Vac_{Fr}× in Fr2MgS2 (Ibam) (supercell size: 30 atoms) was studied in r2SCAN, where its total magnetization of the cell equals 1 Bohr magnetons and its maximum site-projected spin moment equals 0.112 Bohr magnetons.
Within r2SCAN+D3(BJ), a vanadium dopant on a Ge site in tetragonal germanium dioxide (1/8 substitution) is found to have a total magnetization of the cell of 1 Bohr magnetons and a maximum site-projected spin moment of 0.870 Bohr magnetons.
Within TPSS, P substituting for S in MgAg2TiS4 (I-4) (1 in 16) is found to have a total magnetization of the cell of 1 Bohr magnetons and a maximum site-projected spin moment of 0.214 Bohr magnetons.
Within PBEsol, Si substituting for Al in AgAlSe2 (P42/m) (1 in 8) is found to have a total magnetization of the cell of 1 Bohr magnetons and a maximum site-projected spin moment of 0.200 Bohr magnetons.
Mn_{Po}× in Ba2PoMnO6 (Fm-3m) (supercell size: 40 atoms) was studied in PBEsol (remark: not the ground state), where its total magnetization of the cell equals 15 Bohr magnetons and its maximum site-projected spin moment equals 2.716 Bohr magnetons.
Zn_{Co} in Sc3Co2Pd (P4/mmm) (1/8 substitution) was studied in TASK (remark: doubtful), where its total magnetization of the cell equals 2.325 Bohr magnetons.
Ga substituting for Si in In2Si2O7 (C2/m) (1 in 8) was studied in optB86b-vdW+U, where its total magnetization of the cell equals 0.999 Bohr magnetons and its maximum site-projected spin moment equals 0.348 Bohr magnetons.
A neutral H vacancy in KH2CoPO5 (Pmn21) (40-atom cell) was studied in r2SCAN+rVV10, where its total magnetization of the cell equals 13 Bohr magnetons and its maximum site-projected spin moment equals 2.898 Bohr magnetons.